{"compound": "BN", "space_group": "F-43m", "system": "Si on B's site next to Si on B's site, charge +1, spin 1/2, about C2v symmetry, nucleus: N with 4 B at 1.57 to 1.58 Å, 2.93 Å from the atom with the most spin", "method": "HSE06", "isotropic ¹⁴N hfcc [MHz]": 8.55, "dipolar hyperfine coupling T of ¹⁴N (A∥ = A_iso + 2T) [MHz]": 0.76, "quadrupolar coupling constant CQ for nitrogen-14 [MHz]": 0.43, "asymmetry parameter η": 0.05, "atomic spin population (Voronoi partitioning) [electrons]": 0.018, "PAW-sphere s spin population of the atom [electrons]": 0.003}
{"compound": "wurtzite AlN", "space_group": "P63mc", "system": "Zr on Al's site next to Zr on Al's site, charge -1, spin 1/2, about Cs symmetry, nucleus: N with 3 Al at 1.83 to 1.87 Å and 1 Zr at 2.12 Å, 2.12 Å from the atom with the most spin, mean of 2 alike", "method": "PBEsol on HSE06 geometries", "isotropic ¹⁴N hfcc [MHz]": 0.49, "dipolar hyperfine coupling T of ¹⁴N (A∥ = A_iso + 2T) [MHz]": 1.26, "quadrupolar coupling constant CQ for nitrogen-14 [MHz]": -0.83, "atomic spin population (Voronoi partitioning) [electrons]": 0.037}